A Ga atom (neighbours O at 1.94, 1.95, 2.00 and 2.00 Å; H at 1.69 Å; nearest metal Zn at 2.91 Å; 1.69 Å from the defect) at an O vacancy holding two H (charge +2; as one H on metal and a hydroxyl; the missing O was bonded to 2 Ga and 1 Zn; nearest metals Ga at 1.9 Å, Ga at 1.9 Å, Zn at 2.6 Å, In at 3.6 Å and Ga at 3.8 Å) in amorphous InGaZnO4 of low density (5.24 g/cm³) was studied in HSE06 on r2SCAN geometries (remark: such values missed their lab check; a learned potential made the glass), where its quadrupole coupling C_Q of ⁷¹Ga equals -10.6 MHz and its field-gradient asymmetry η equals 0.73.
wurtzite GaN co-doped with Zn (8.33% of cation sites) and Si (8.33% of cation sites) ((0001) growth plane, +2% biaxial strain, disorder represented by a single quasi-random Ga₄₀Zn₄Si₄N₄₈ supercell) was studied in DFT (PBEsol) (remark: the same calculation in r2SCAN+rVV10 missed its lab check), where its optical permittivity perpendicular to c equals 6.03 and its optical permittivity along c equals 6.12.
wurtzite AlN with Mg on 8.33% of the cation sites and Zr on 8.33% of the cation sites ((0001) film at -3% biaxial strain, one quasi-random Al40Mg4Zr4N48 cell, single domain) was studied in DFT (PBEsol) (remark: not checked against measurements), where its elastic constant C11 equals 368 GPa, its elastic constant C12 equals 172 GPa, its elastic constant C13 equals 121 GPa, its elastic constant C33 equals 357 GPa and its elastic constant C44 equals 80 GPa.
H atom loss from gaseous IrHF₂ to form IrF₂ was studied in PBE0-D3(BJ)//ωB97X-D3(BJ) (remark: not checked against measurements), where its bond dissociation energy at 0 K equals 2.72 eV.
Within HSE06 ΔSCF on r2SCAN+rVV10 geometries, a C atom (bonded to O and Ru; one of 3 alike) of intact adsorbed tricarbonyl(2,3-dimethylbutadiene)ruthenium on surface-hydroxylated m-HfO₂(1̄11) (2.3 OH_t and 2.3 OH_br per nm²) (surface coverage 0.76 nm⁻²) (remark: not checked against measurements; less sure, as electrons probably drifted into a level that the hole pulls down) is found to have a core-level C 1s binding-energy shift (relative to C bonded to O and Ru in gaseous Ru(dmbd)(CO)3) of 0.00 eV.
Within RPBE//rev-vdW-DF2, the reaction Mo(CH2CHCH2)Cp(CO)2* → MoCp(CO)2* + CH2CHCH2* on Mo(110) (remark: this method puts whole depositions too far uphill) is found to have a reaction energy (each species adsorbed separately) of -1.49 eV.
the gas-phase dissociation HfMe(NMe2)2 → Hf(NMe2)2 + CH3 was studied in ωB97M-V//ωB97X-D3(BJ) (remark: not checked against measurements), where its bond dissociation energy at 0 K equals 2.92 eV.
Within r2SCAN+rVV10, benzotriazole adsorbed on amorphous Si2N2O with 1.7 NH2, 3.4 OH and 3.4 NH per nm² (coverage 0.85 per nm², intact) (remark: one small patch, and a learned potential made the glass; the surface is metastable, as it has a lower form) is found to have a shortest hydrogen bond (N-H···O, from the adsorbate's H to the acceptor) of 1.83 Å, a largest change in N-H bond length on adsorption of 0.019 Å and a largest change in N-N bond length on adsorption of -0.015 Å.
Within HSE06 hybrid DFT, a Pt-on-Si substitution (PtSi) in β-Si₃N₄ (μ_tot(q = -2) = 0 μB, μ_tot(q = -3) = 1 μB) (remark: the spin is unsure; such values missed their lab check) is found to have a relaxation energy (charge -2, from the geometry of charge -3) of 1.12 eV, a Huang Rhys factor (charge -2, from the geometry of charge -3) of 35, an effective phonon energy (charge -2, along the -2/-3 configuration coordinate) of 27 meV, a relaxation energy (charge -3, from the geometry of charge -2) of 1.20 eV, a Huang Rhys factor (charge -3, from the geometry of charge -2) of 27 and an effective phonon energy (charge -3, along the -2/-3 configuration coordinate) of 39 meV.
Within r2SCAN+rVV10, the ligand transfer F* + SiCl4 → Cl* + SiFCl3, which hands Cl to a top Al atom (originally bonded to 2 O and 2 F) on F-covered amorphous Al₂O₃ (7.2 F atoms/nm²) (A = 1.11 nm² per surface cell) (remark: not checked against measurements; one patch of a glass that a learned potential made; the surface is metastable, as it has a lower form) is found to have an adsorption energy before reaction (negative if bound) of -0.53 eV, a reaction energy (from the separated reactants to the separated products) of -0.31 eV, a reaction energy (from the separated reactants to the adsorbed products, before desorption) of -0.66 eV and a desorption energy of the gaseous product of 0.35 eV.
Within HSE06 (relaxed in HSE06), V_O in a-In-Ga-Zn-O (In:Ga:Zn = 1:3:6) (realization no. 2 of the 154-atom cell) (remark: a learned potential made the glass; not checked against measurements; the RPA puts such levels lower in energy; corrected for the glass's own relaxation) is found to have a transition level below conduction band (+2/0, between each charge's most stable site) of -0.16 eV.
Within RPBE ΔSCF on r2SCAN+rVV10 geometries, a surface Al atom (bonded to 6 Ru and 2 Al, and to F of the adsorbate; 0.2 Å above the adsorbate-free surface's top heavy atom; one of 2 alike) beside intact adsorbed SiF4 on pristine RuAl (110) facet (surface coverage 1.00 nm⁻²) (remark: its lab check passed, but had no case like this; partly dissociated, with a bond stretched by over 18%; at best metastable, as a reacted form is lower) is found to have a core-level Al 2p3/2 binding-energy shift (relative to the substrate's own line) of 0.74 eV.